Calculated properties

α-gallium sesquioxide (R-3c), silicon at the gallium position, sublattice concentration 1/16 by LDA (remark: doubtful: it includes the strain energy of another functional's geometry) => energy of substitution -0.2 eV
CrB-type scandium monosilicide, tungsten at the scandium position, sublattice concentration 1/14 by HSE06 => energy of substitution 2.2 eV